Calculated properties

Within PBEsol, vacancy-ordered double perovskite cesium hexabromostannate is found to have an E_form of -1.41 eV/atom.

Lu3Sc2N5 (R-3m) was studied in AM05 (remark: doubtful: it includes the strain energy of another functional's geometry), where its E_form equals -1.93 eV/atom.

Within LDA, CsKAgInCl₆ (F4̄3m) is found to have an E_form of -1.62 eV/atom.

In₃SbP₂ (I4̄m2) was studied in PBE+D3(BJ), where its E_form equals -0.08 eV/atom.

Within SevenNet-0 (machine-learned potential), PtNiCuAl₂ (P3m1) is found to have an E_form of -0.58 eV/atom.

Within PBE+D3, Al₃InSb₂As₂ (Cmm2) is found to have an E_form of -0.27 eV/atom.

Within r²SCAN, Ta₂Mo₂S₅Te₃ (Cm) (remark: doubtful: it includes the strain energy of another functional's geometry) is found to have an E_form of -0.75 eV/atom.

GaB3N2P2 (Cm) was studied in PBE (remark: doubtful: it includes the strain energy of another functional's geometry), where its E_form equals -0.24 eV/atom.

When GeTe (R3m) is measured, the formation enthalpy is -7.8 kcal/mol (298 K). α-GeTe (R3m) was studied in BLYP (remark: doubtful: it includes the strain energy of another functional's geometry), where its E_form equals 0.04 eV/atom.

Within PBE, Ga₂AlInO₆ (R3) (remark: doubtful: it includes the strain energy of another functional's geometry) is found to have an E_form of -1.97 eV/atom.

Within PET-OMat-S (machine-learned potential), a sheet of WMoTe₄ (Pmn2₁) (thickness 1 layer) (remark: doubtful: it includes the strain energy of another functional's geometry) is found to have an E_form of -0.17 eV/atom.

Within PBE, ScAl₃O₆ (Cm) (remark: doubtful: it includes the strain energy of another functional's geometry) is found to have an E_form of -2.98 eV/atom.

Experimentally, AlN (P63mc) has a formation enthalpy of -318 kJ/mol, or -1.65 eV/atom (hexagonal, 298.15 K). aluminum nitride was studied in PBE+D3 (remark: doubtful: it includes the strain energy of another functional's geometry), where its E_form equals -1.61 eV/atom.

A sheet of BiSbSeTe₂ (P2/m) (thickness 1 layer) was studied in PBE+D3 (remark: doubtful: it includes the strain energy of another functional's geometry), where its E_form equals -0.18 eV/atom.

InGa₂P₃ (Cmc2₁) was studied in PET-OMAD-S (machine-learned potential), where its E_form equals -0.33 eV/atom.

Within PBE, RuIr3O8 (C2/m) is found to have an E_form of -0.87 eV/atom.

Sn₂Ge₄Te₃Se₃ (Cm) was studied in r²SCAN (remark: doubtful: it includes the strain energy of another functional's geometry), where its E_form equals -0.15 eV/atom.

Within PET-MAD-S 1.6 (machine-learned potential), BiSbTe3 (R3m) (remark: doubtful: it includes the strain energy of another functional's geometry) is found to have an E_form of -0.19 eV/atom.

Within PBEsol, a sheet of ZrSnTe₁₀ (remark: doubtful: it includes the strain energy of another functional's geometry) is found to have an E_form of -0.16 eV/atom.

Hf₂VC₃ (Immm) was studied in PBE (remark: doubtful: it includes the strain energy of another functional's geometry), where its E_form equals -0.72 eV/atom.

Within PBEsol, Ti₄NiPt₃Si₄ (P4̄3m) (remark: doubtful: it includes the strain energy of another functional's geometry) is found to have an E_form of -0.92 eV/atom.

Within PET-MAD-S 1.6 (machine-learned potential), Zr₂Mo₃WN₆ (Cm) is found to have an E_form of -0.85 eV/atom.

Pb₄HfZrSn₂O₁₂ (Amm2) was studied in AM05 (remark: doubtful: it includes the strain energy of another functional's geometry), where its E_form equals -1.93 eV/atom.

Within PBEsol, SrLaI₄ (C2/c) (remark: doubtful: it includes the strain energy of another functional's geometry) is found to have an E_form of -1.88 eV/atom.